Simulation summary

According to r²SCAN, interstitial O in a stack of monoclinic ZrO2(010) between TiN(001) electrodes with 5.5 more O per nm² (2.4 Å inside the electrode from interface 1, 9.2×10¹³ per cm²) (remark: one site in one model; the defect moves or rebonds away from this site) has an O–Ti bond length, the shortest bond of the O atom of 2.05 Å and a Bader charge on O of -1.39 e.

At the r²SCAN level, O_N in the TiN(001)/a-SiO2/TiN(001) stack with 1.7 excess O per nm² (outermost electrode layer at interface 1, site coordinated by 5 Ti, 8.6×10¹³ cm⁻²) (remark: one site in one model) shows an O–Ti bond length, the shortest bond of the O atom of 2.12 Å and a Bader charge on O of -1.40 e.

According to r²SCAN, O on N's site in a stack of monoclinic HfO2(010) between TiN(001) electrodes with 3.7 more O per nm² (4.2 angstrom beneath interface no. 1 within the electrode, bonding partners 6 Ti, 9.4×10¹³ per square centimetre) (remark: one site in one model) has an O–Ti bond length, the shortest bond of the O atom of 2.17 Å and a Bader charge on O of -1.47 e.